DFT results

Fe monomer on Zn(0001)
functional: r²SCAN+rVV10
distance to the closest Zn atom at the transition state for the easiest surface hop: 2.34 angstrom
adatom height at the transition state of the easiest hop, relative to the clean surface's outermost atom: 1.70 angstrom
Bader charge at the transition state for the most favourable hop: 0.14 e
abs(ms) of the adatom from Hirshfeld partitioning, saddle point of the lowest-barrier hop: 3.46 μ_B